Computed values

rev-vdW-DF2 gives trigonal C5 Ge1 Si5 Sn1 (P3m1) (ε_biax = +2.4% in the (0001) plane, all other strains zero) an average nearest-neighbor distance ⟨d_NN⟩ of 1.993 Å, a minimum first-shell distance around Ge of 2.504 Å and a longest Ge bond length in the first coordination shell of 2.504 Å. PBEsol predicts that CoAgAl2 (P4mm) (on the lattice of CoCuAl2) has an average nearest-neighbor distance ⟨d_NN⟩ of 2.422 Å and an average distance from the Ag site to its 14 nearest neighbors of 2.751 Å. PBE predicts that an isolated sheet of Hf2 Se6 Ta1 (biaxially strained in plane by +3.2%) has an average nearest-neighbor distance ⟨d_NN⟩ of 2.664 Å, a thickness between the outermost atoms of 3.135 Å, a minimum first-shell distance around Se of 2.635 Å and a longest Se bond length in the first coordination shell of 2.718 Å. PBEsol gives cubic Mg1 Sc4 Se8 Zn1 (F4̄3m) (ε_biax = -3% in the (001) plane, all other strains zero) an average nearest-neighbor distance ⟨d_NN⟩ of 2.489 Å, a minimum first-shell distance around Zn of 2.405 Å and a longest Zn bond length in the first coordination shell of 2.405 Å.